Calculated properties

formula	space group	system	method	remark	result
C14H16N2O6	P-1, triclinic	at 8 GPa	rVV10	doubtful: the cell isn't fully relaxed	lowest Γ-point phonon frequency excluding acoustic modes (imaginary reported as negative) 107.5 1/cm
Ti2W2N3	I4/mmm, tetragonal	-	PET-OMat-S (machine-learned potential)	-	lowest Γ-point phonon frequency excluding acoustic modes (imaginary reported as negative) 76.03 1/cm
YGaO3	Pm-3m, cubic	-	PBEsol	-	lowest Γ-point phonon frequency excluding acoustic modes (imaginary reported as negative) -164.6 1/cm; mean clamped-ion dielectric constant 5.034; static refractive index n(0) averaged over directions 2.244; optical anisotropy Δn (ne − no) 0.000
MgBe4SSe4	R3m, rhombohedral	-	PET-OMat-S (machine-learned potential)	-	lowest Γ-point phonon frequency excluding acoustic modes (imaginary reported as negative) 44.37 1/cm
FeCoPtNi	Pmmm, orthorhombic	-	PET-OMat-S (machine-learned potential)	-	lowest Γ-point phonon frequency excluding acoustic modes (imaginary reported as negative) 129.8 1/cm
C20H18	C2, monoclinic	at 3 GPa	rVV10	-	lowest Γ-point phonon frequency excluding acoustic modes (imaginary reported as negative) 60.84 1/cm
FeGaIn	Pmmm, orthorhombic	-	MACE-MPA-0 (machine-learned potential)	-	lowest Γ-point phonon frequency excluding acoustic modes (imaginary reported as negative) 85.75 1/cm
Ca2LaInCu2Se6	Pm, monoclinic	-	SevenNet-l3i5 (machine-learned potential)	-	lowest Γ-point phonon frequency excluding acoustic modes (imaginary reported as negative) 42.29 1/cm